Computed values

According to r2SCAN, a recoiling N atom in Si3N4 (β-Si3N4 structure, off the threefold axes, bonded to 3 Si, 182-atom cell at 0 K, kicked about 3° off the line of one of its bonds, towards that neighbour, 3° from pointing at a bonded neighbour, 90° from the c axis, on a line that passes 0.1 Å from the Si atom 1.7 Å ahead, one trajectory after a recoil of 46.9 eV) (remark: not checked against measurements) has a highest potential energy of any trajectory frame, referenced to the ideal crystal of 35.42 eV.

At the PBEsol on r2SCAN geometries level, a recoiling Si atom in Si (Fd-3m) (bonded to 4 Si, 144-atom cell at 0 K, kicked about 3° off [311], 32° from pointing at a bonded neighbour, on a line that passes 1.2 Å from the Si atom 2.0 Å ahead, one trajectory after a recoil of 11.9 eV) (remark: not checked against measurements) shows a highest potential energy of any trajectory frame, referenced to the ideal crystal of 8.86 eV.